DFT results

Formula & Space group & Case & Functional & Result \\
\hline
Al$_5$Ni$_6$Si & Cmmm, #65 & - & r²SCAN & lattice constant a 4.015 Å; lattice constant b 12.06 Å; lattice constant c 5.729 Å; density 6.167 g/cm³; mean distance to the nearest neighbour 2.425 Å \\
CCdMnSc$_2$ & P4/mmm, #123 & cell parameters taken from Sc$_2$MnAuC & r²SCAN & magnetic moment 0.58 μB per atom \\